Simulation summary

cubic BN, (O_N + Vac_B) complex, lowest formation energy configuration for each q; DFT-HSE06 (remark: it may have changed its form; not checked against measurements); (0/-1) transition level above the valence band maximum under -2% biaxial (001) in-plane strain, for the lowest-energy orientation 2.109 eV
diamond-cubic Ge [Fd-3m, No. 227], point defect Y_Ge, lowest formation energy configuration for each q; DFT-HSE06 (remark: a charge isn't stable at this strain); (+1/-1) transition level above the valence band maximum under -2% biaxial (001) in-plane strain, for the lowest-energy orientation -0.054 eV; (+1/-1) transition level above the valence band maximum under +2% biaxial (001) in-plane strain, for the lowest-energy orientation -0.100 eV
zinc-blende AlAs [F-43m, No. 216], (C_As + Vac_As) complex, lowest formation energy configuration for each q; DFT-HSE06 (remark: it may have changed its form; not checked against measurements); (+2/0) transition level above the valence band maximum under -2% biaxial (001) in-plane strain, for the lowest-energy orientation 0.381 eV; ε(+2/0) − E_VBM for the lowest-energy orientation under [110] uniaxial stress at -1% strain 0.499 eV
ZnTe [F-43m], interstitial H, in its lowest form at each charge; DFT-HSE06 (remark: it may have changed its form; not checked against measurements); (+1/-1) transition level above the valence band maximum under -2% biaxial (001) in-plane strain, for the lowest-energy orientation 1.076 eV
diamond cubic Si, (Vac_Si + Vac_Si) complex, lowest formation energy configuration for each q; DFT-HSE06 (remark: the spin is unsure; a charge isn't stable at this strain); (+1/0) transition level above the valence band maximum under -2% biaxial (001) in-plane strain, for the lowest-energy orientation -0.032 eV
3C-SiC, point defect F_C, lowest formation energy configuration for each q; DFT-HSE06 (remark: it may have changed its form; a charge isn't stable at this strain; not checked against measurements); (+2/+1) transition level above the valence band maximum under -2% biaxial (001) in-plane strain, for the lowest-energy orientation 0.803 eV; ε(+2/+1) − E_VBM for the lowest-energy orientation under [110] uniaxial stress at -1% strain 1.005 eV
zinc-blende GaP [F-43m, No. 216], point defect O_P, lowest formation energy configuration for each q; DFT-HSE06 (remark: a charge isn't stable at this strain; not checked against measurements); (+1/0) transition level above the valence band maximum under -2% biaxial (001) in-plane strain, for the lowest-energy orientation 1.254 eV; (+1/0) transition level above the valence band maximum under +2% biaxial (001) in-plane strain, for the lowest-energy orientation 1.277 eV
zinc-blende Si0.5Ge0.5 [F-43m, No. 216], point defect Pt_Si, atomically ordered alloy, global-minimum geometry for each charge state q; DFT-HSE06 (remark: the same atoms are lower as another defect; the spin is unsure; a charge isn't stable at this strain; not checked against measurements); (+1/0) transition level above the valence band maximum under -2% biaxial (001) in-plane strain, for the lowest-energy orientation -0.013 eV
zinc-blende GaAs [F-43m], vacancy of As, in its lowest form at each charge; DFT-HSE06 (remark: a charge isn't stable at this strain); (+3/+1) transition level above the valence band maximum under -2% biaxial (001) in-plane strain, for the lowest-energy orientation -0.185 eV; ε(+3/+1) − E_VBM for the lowest-energy orientation under [110] uniaxial stress at -1% strain -0.021 eV
zinc-blende InP, (Vac_P + H_i) complex, lowest formation energy configuration for each q; DFT-HSE06 (remark: it may have changed its form); (+2/0) transition level above the valence band maximum under -2% biaxial (001) in-plane strain, for the lowest-energy orientation 0.471 eV